First-principles data

According to r2SCAN, an interstitial B atom (B_i) in Mo2C (Pbcn, orthorhombic) (B incorporated from B2H6 with loss of H2, at its preferred site coordinated to 6 Mo and 2 C) (remark: not checked against measurements) has a solution energy (without zero-point energy) of 0.82 eV and a solution energy (with zero-point energy) of 0.50 eV.

At the PBE0-D3(BJ)/SMD//B3LYP-D4 with no outer waters level, the aqueous conversion of [Ca(NH2OH)(OH)(H2O)6]⁺ (dodecahedral, singlet, ligand bound by 1 amine N, protonated at O on N) to [Ca(NH2OH)(OH)(H2O)4]⁺ (octahedral, singlet, ligand bound by 1 amine N, protonated at O on N) (balanced by liquid water; ligand, in any protonation state: hydroxylamine) (remark: not checked against measurements) shows a standard Gibbs energy change at 25 °C of -14.5 kJ/mol.

According to r2SCAN+rVV10 on rev-vdW-DF2 geometries, an ordered monolayer of C6H6O (R-OH → RO* + ½ H2, R = phenyl) on pristine (111) facet of Rh (4.02 molecules/nm², 2 per cell) (remark: this kind of calculation missed its lab check; such changes were mostly too negative; a ring has leant over, and binds through its carbons) has a change in work function on coating of -0.78 eV.

According to HSE06, an added C atom (bonded to 3 O at 1.26 to 1.30 Å; 0.2 Å into the amorphous In3GaZn2O8 from the interface) at C on O's site with added H (charge +7; 0.6 Å into the amorphous In3GaZn2O8 from the interface) in a stack of amorphous Al2O3 on an amorphous In3GaZn2O8 substrate (remark: one small model of the interface; includes a wider rearrangement of the stack; an unsure alignment; atoms move off their sites) has an intrinsic-atomic-orbital (IAO) charge of C (ground state) of 0.75 e.

At the r2SCAN level, a substitutional Ca impurity at the Hf site complexed with a substitutional S impurity at the O site (Ca_Hf–S_O) in monoclinic HfO2 (P2_1/c, monoclinic) (charge +4, at a 3-fold site of O, C1 symmetry, local vibrational mode: the highest of 3, mainly a stretch of O-S) (remark: its lab check passed, but had no case like this; the structure may be metastable in r2SCAN) shows a harmonic wavenumber of 919 cm-1, a harmonic wavenumber (³⁴S in place of ³²S at the defect's S) of 910 cm-1 and a harmonic wavenumber (¹⁸O in place of ¹⁶O at an O 1.55 Å from the defect's S) of 894 cm-1.

According to r2SCAN+rVV10, the band of the antisymmetric Ru-N stretch of NH2 bonded to two Ru (one mode per cell) at the reacting site before the step NH2* → NH* + H* (earlier: NH2 is adsorbed alone) on pristine Ru(0001) slab (computational cell 1.0 nm² in area) has a mean length of the stretching bonds of 2.110 Å and a Cartesian force constant between the bond's two atoms (along the bond) of 7.0 eV/Å².

At the r2SCAN level, a substitutional Al atom complexed with an interstitial Li atom (Al_Si–Li_i) in diamond cubic Si (charge 0, C3v symmetry, local vibrational mode: the only one, shared by the defect's Al and Li) shows an isotope shift of the harmonic wavenumber (⁶Li in place of ⁷Li at the defect's Li) of 9.7 cm-1 and an isotope shift of the harmonic wavenumber (³⁰Si in place of ²⁸Si at a Si 2.37 Å from the defect's Al) of -2.5 cm-1.

According to ωB97M(2) with measured sublimation enthalpies and rev-vdW-DF2's formation energy of the solid, the reaction Ti(N(CH3)2)2Cl2(g) + 4 SiH3N(CH3)2(g) → TiSi2(s) + 6 CH3NCH2(g) + 2 SiH3Cl(g) + 6 H2(g) (remark: the same calculation in ωB97M-V missed its lab check) has a reaction enthalpy at 298 K of 7.60 eV.